Zr₃SiO₈ (space group Amm2) by DFT (LDA) (remark: doubtful) -> mean electron effective mass 1.28 electron masses